Calculated properties

crystal & symmetry & system & experimental value & functional & remark & result \\
\hline
TlInBiH & P3m1 & - & - & DFT-LDA & - & Voigt–Reuss–Hill shear modulus 18.24 GPa; VRH-averaged elastic modulus E 46.53 GPa; second-order elastic constant C11 74.35 GPa; second-order elastic constant C12 34.62 GPa; second-order elastic constant C13 24.10 GPa; second-order elastic constant C33 32.32 GPa \\
B19 PtV & - & uniaxial [100] strain of +3.6% & - & MACE-MPA-0 (machine-learned potential) & - & strain energy per atom 16.69 meV per atom; σ (uniaxial, tension positive) 10.14 GPa \\
Pb4S3Se2Zn & I4mm, no. 107 & - & - & DFT (r2SCAN) & - & calculated density 7.244 g/cm^3; mean distance to the closest neighbouring atom 2.664 Å; length of lattice vector a 4.222 Å; c-axis length 29.54 Å; average distance from the Zn site to its 6 nearest neighbors 2.803 Å \\
I4MgNa2 & Cmmm, no. 65 & - & - & PET-OMAD-S+D3(BJ) (machine-learned potential) & - & bulk modulus B 15 GPa \\
C14H14I6Sn & Cc, no. 9 & at a pressure of 3 GPa & - & DFT (r2SCAN) & - & average electron effective mass 0.28 m_0 \\
ordered In0.5Ga0.5P0.25Sb0.75 & P-4m2, no. 115 & keeping the In2Al2PSb3 lattice & - & DFT (r2SCAN) & - & second-order elastic constant C44 37.61 GPa; Poisson's ratio (Hill) 0.254; polycrystalline P-wave velocity 4.123 km s⁻¹; polycrystalline transverse sound velocity 2.368 km s⁻¹; Debye temperature derived from elastic moduli 252.4 K \\
cubic perovskite KNbO3 & - & uniaxial [001] strain of -1% & unstrained KNbO3 (Amm2): refractive index = 2.3 & DFT (r2SCAN) & - & strong-absorption edge at α = 10 × 10⁴ cm⁻¹ 2.841 eV; reflectance R at λ = 589 nm 19.98 %; optical constant n at 589 nm 2.617; extinction coefficient at 589 nm 0.000; optical constant n at 193 nm 1.259 \\
HfSeTe & P21/m & - & - & r2SCAN+D3(BJ) & - & length of lattice vector a 6.625 Å; length of lattice vector b 3.862 Å; c-axis length 6.678 Å; calculated density 7.488 g/cm^3; mean distance to the closest neighbouring atom 2.729 Å; conventional unit-cell parameter β 91.90 degrees \\
FeCoPdNi & P2/m & +1% biaxial strain in the (001) plane, other dimensions held & - & EAM (force field) & - & strain energy per atom 2.738 meV per atom; mean in-plane normal stress in the tension-positive convention 3.473 GPa \\
CO2 & P42/mnm & - & - & optB88-vdW & - & average electron effective mass 0.77 m_0 \\
Al3Ta2 & I4/mmm, no. 139 & - & - & DFT (PBEsol) & - & mean atomic volume 16.4 A^3/atom \\
ordered In0.75Ga0.25As0.25Sb0.75 & R3m, no. 160 & - & - & AM05 & doubtful: it includes the strain energy of another functional's geometry & formation enthalpy -0.13 eV atom⁻¹ \\